A S–B defect pair (SGe–BGe) in diamond-cubic germanium (at the measured lattice, charge 0, spin 1/2, about Cs symmetry, nucleus: Ge with 4 Ge at 2.44 to 2.45 Å, 3.94 Å from the atom with the most spin, mean of 2 alike) was studied in PBEsol on HSE06 geometries (remark: the isotropic part lacks core polarization), where its a_iso(⁷³Ge) equals -12.3 MHz and its anisotropic ⁷³Ge hyperfine coupling constant b (A∥ = a + 2b) equals -0.77 MHz.